First-principles data

With DFT-r2SCAN, we obtain for Ta at the Cr position in cubic Cr1 Fr1 N2 (space group Fd$\bar{3}$m, #227) (1 in 8) a near-Fermi-level density of states (DOS, window half-width ≈ 0.4 eV) of 0.405 states/eV per atom.
With DFT-PBEsol, we obtain for Pt at the Ti position in monoclinic Co1 In1 S3 Ti1 (space group P2$_{1}$/m, #11) (1 in 6) a near-Fermi-level density of states (DOS, window half-width ≈ 0.4 eV) of 0.570 states/eV per atom, an electron spin polarization in an energy window around E$_{F}$ of -2.59 %, a total magnetization of the cell of 1.447 μB and a maximum local spin moment of 0.692 μB.
With DFT-PBEsol, we obtain for Cd substituting for Pd in Pd3In (space group Pm-3m) (1 in 24) a near-Fermi-level density of states (DOS, window half-width ≈ 0.4 eV) of 0.654 states/eV per atom.
Calculations on the neutral W vacancy in hexagonal tungsten tetraboride (space group P6$_{3}$/mmc, #194) (40-atom cell) with DFT-HSE06 yield a near-Fermi-level density of states (DOS, window half-width ≈ 0.4 eV) of 0.172 states/eV per atom.
Calculations on the neutral Ti vacancy (site 6 of 6) in monoclinic Ni1 Pt1 Si8 Ti6 (space group Pm, #6) (32-atom cell) with DFT-PBEsol yield a near-Fermi-level density of states (DOS, window half-width ≈ 0.4 eV) of 0.587 states/eV per atom.
With DFT-r2SCAN, we obtain for Ge at the Ga position (14-fold site) in tetragonal Ga3 Nb1 Ti4 (space group I4/mmm, #139) (1 in 12) a near-Fermi-level density of states (DOS, window half-width ≈ 0.4 eV) of 0.593 states/eV per atom.
With rSCAN, we obtain for Sb substituting for Sn in BaPtGaSn2 (space group I4mm) (25% Sb) a near-Fermi-level density of states (DOS, window half-width ≈ 0.4 eV) of 0.331 states/eV per atom.
With DFT-HSE06, we obtain for tetragonal Ba2 Ir1 Rh3 Sn4 (space group P$\bar{4}$m2, #115) a near-Fermi-level density of states (DOS, window half-width ≈ 0.4 eV) of 0.475 states/eV per atom.